{"formula": "the gas-phase ion-pair formation e⁻ + nBuOH → CH2CH2OH⁺ (rearranged) + C2H5⁻ + e⁻", "case": "parent molecule: 1-butanol", "xc": "CCSD(T)//ωB97X-D3(BJ)", "remark": "not checked against measurements", "thermochemical onset at 0 K [eV]": 10.39}
{"formula": "gas-phase ion-pair formation e⁻ + Si(vinyl)F3 → SiF3⁻ + C2H3⁺ + e⁻", "xc": "CCSD(T)//ωB97X-D3(BJ)", "remark": "not checked against measurements", "thermochemical onset at 0 K [eV]": 10.88}
{"formula": "dissociative electron attachment to gas-phase SiHFCl2 yielding F⁻ and SiHCl2", "xc": "r2SCAN-D4//ωB97X-D3(BJ)", "remark": "not checked against measurements", "thermochemical onset at 0 K [eV]": 3.19}
{"formula": "gas-phase electron-impact dissociative ionization e + CuClBr → CuCl⁺ + Br + 2e", "xc": "PBE0-D3(BJ)//ωB97X-D3(BJ)", "remark": "not checked against measurements", "thermochemical onset at 0 K [eV]": 12.28}
{"formula": "NH2⁺ + HfCl(NH2)2 + 2e⁻ fragmentation channel of gas-phase HfCl(NH2)3 under electron impact", "xc": "CCSD(T)//ωB97X-D3(BJ)", "remark": "not checked against measurements", "thermochemical onset at 0 K [eV]": 15.72}
{"formula": "gas-phase dissociative ionization e⁻ + ZrCl2(OEt) → ZrCl(OEt)⁺ + Cl + 2 e⁻", "xc": "PBE0-D3(BJ)//ωB97X-D3(BJ)", "remark": "not checked against measurements", "thermochemical onset at 0 K [eV]": 11.68}
{"formula": "the gas-phase dissociative electron attachment e⁻ + CH2SH → CH2 + SH⁻", "case": "parent molecule: sulfanylmethyl radical", "xc": "r2SCAN-D4//ωB97X-D3(BJ)", "remark": "not checked against measurements", "thermochemical onset at 0 K [eV]": 1.54}
{"formula": "gas-phase dissociative ionization e⁻ + Hguan → (CH3)2CHNHC(N(CH3)2)NC(CH3)2⁺ + H + 2 e⁻", "case": "parent molecule: N,N'-diisopropyl-N'',N''-dimethylguanidine", "xc": "PBE0-D3(BJ)//ωB97X-D3(BJ)", "thermochemical onset at 0 K [eV]": 7.82}
{"formula": "the gas-phase ion-pair formation e⁻ + SiOI → SiI⁺ + O⁻ + e⁻", "xc": "PBE0-D3(BJ)//ωB97X-D3(BJ)", "remark": "not checked against measurements", "thermochemical onset at 0 K [eV]": 11.47}
{"formula": "NCO⁻ formation via Si atom loss upon electron attachment to gas-phase Si(NCO)", "xc": "r2SCAN-D4//ωB97X-D3(BJ)", "remark": "not checked against measurements", "thermochemical onset at 0 K [eV]": 1.30}
{"formula": "the gas-phase dissociative electron attachment e⁻ + As(NMe2)3 → As(NMe2)2⁻ + NMe2", "xc": "B2GP-PLYP-D3(BJ)//ωB97X-D3(BJ)", "remark": "not checked against measurements", "thermochemical onset at 0 K [eV]": 1.66}
{"formula": "gas-phase electron-impact dissociative ionization e + GaCl2(OSiH3) → GaCl(OSiH3)⁺ + Cl + 2e", "xc": "B2GP-PLYP-D3(BJ)//ωB97X-D3(BJ)", "remark": "not checked against measurements", "thermochemical onset at 0 K [eV]": 11.93}